Calculated properties

PBEsol predicts that the band of the symmetric Si-H stretch of SiH2 bonded to Cl and Si (one mode per cell) at the reacting site after the step SiH2Cl2(g) → SiH2Cl* + Cl* (at the two atoms of one dimer (bare Si and bare Si)) on otherwise H-terminated Si(001)-2×1 (cell area 2.4 nm²) (remark: not checked against measurements; the product may have lower forms) has an IR intensity per cell from the dynamic dipole normal to the surface of 3.2 km/mol.
PBEsol predicts that the band of the symmetric C-H stretch of CH2 bonded to two C (one mode per cell) at the reacting site after the step O-H* + Si(nPr)(OMe)3 → O-Si(nPr)(OMe)2* + MeOH on hydroxylated α-cristobalite SiO2(101) (single silanols, 4.9 OH/nm²) (cell area 1.6 nm²) (remark: not checked against measurements; the product may have lower forms) has an IR intensity per cell from the dynamic dipole normal to the surface of 2.1 km/mol.
rev-vdW-DF2 predicts that the band of the antisymmetric Si-N stretch of NH bonded to two Si (one mode per cell) at the reacting site after the step N-H* + SiH2I2 → N-SiH2I* + HI on β-Si3N4(0001) covered with NH2 (6.0 nm⁻²) and NH (6.0 nm⁻²) (cell area 1.5 nm²) (remark: not checked against measurements; the product may have lower forms) has an IR intensity per cell from the dynamic dipole normal to the surface of 96 km/mol.